Computed values

ordered Cs0.25Rb0.75F2 (#71) by DFT (r2SCAN) => ΔHf -1.8 eV/atom
Ti2Rh2ZnCu (#12) by DFT (PBEsol) => ΔHf -0.5 eV/atom
ordered ZrTe2.5S0.5 (#6) by rMS-RPBEl (remark: doubtful: it includes the strain energy of another functional's geometry) => ΔHf -0.8 eV/atom
Ga5N3As2 (C2) by PET-MAD-S 1.6 (machine-learned potential) => ΔHf -0.3 eV/atom
Ti2Co3NiSi2Ge2 (#5) by PET-OMat-S (machine-learned potential) => ΔHf -0.5 eV/atom
Hf5ZrO6 (#174) by SCAN (remark: doubtful: it includes the strain energy of another functional's geometry) => ΔHf -2.9 eV/atom
PtAg2Cu4 (R3m) by N12 (remark: doubtful: it includes the strain energy of another functional's geometry) => ΔHf 0.0 eV/atom
SrGa5 (#191) by DFT-LDA (remark: doubtful: it includes the strain energy of another functional's geometry) => ΔHf -0.3 eV/atom